* InGaZnO₄ (amorphous, low density, 5.24 g/cm³), O atom (of those within 4 Å) whose 1s level changes most at an O vacancy (charge +2): HSE06 ΔSCF on r²SCAN geometries (remark: not checked against measurements; a learned potential made the glass; without the cell's charged background, about 0.2 eV higher per unit of positive charge; some sites aren't minima in HSE06; most sites include a lasting rearrangement of the glass) core-level O 1s binding-energy shift (relative to its element's mean in the defect-free film, mean over 32 sites) 0.39 eV, core-level O 1s binding-energy shift (relative to its element's mean in the defect-free film, lowest of 32 sites) -1.07 eV, core-level O 1s binding-energy shift (relative to its element's mean in the defect-free film, highest of 32 sites) 1.38 eV, core-level O 1s binding-energy shift (relative to its element's mean in the defect-free film, mean over the 3 sites where it's bonded to 1 Ga and 2 Zn) 0.40 eV, core-level O 1s binding-energy shift (relative to its element's mean in the defect-free film, mean over the 3 sites where it's bonded to 2 In, 1 Ga and 1 Zn) 0.46 eV, core-level O 1s binding-energy shift (relative to its element's mean in the defect-free film, mean over the 3 sites where it's bonded to 2 In and 1 Zn) -0.35 eV
* amorphous Ga2O3, Ga atom (bonded to 5 O at 1.87 to 2.04 Å), defect-free, quenched sample 4: r²SCAN with semicore states (remark: such values missed their lab check; a learned potential made the glass) quadrupole coupling C_Q of ⁷¹Ga 9.0 MHz
* wurtzite AlN doped with 33.3% In on the cation sites, (0001) film, -3% biaxial strain, one Al₃₂In₁₆N₄₈ SQS: GGA-PBEsol (remark: the same calculation in HSE06 missed its lab check) calculated band gap (counting any defect levels) 1.96 eV
* a free-standing (111) film of 5 cation layers cut from polar orthorhombic (Pca21) ZrO2, polar axis c, at +1.5% biaxial strain, with 1 × (OH⁻ added on the positive face and H⁺ added on the negative face) per 47 Å² cell: r²SCAN+rVV10 (remark: not checked against measurements) polar displacement in the film's middle as a share of the bulk's (along the bulk's direction) 106 %, polar displacement of the cations relative to the anions in the film's middle (in-plane magnitude) 0.231 Å, polar displacement of the cations relative to the anions in the film's middle (toward the positive face) 0.172 Å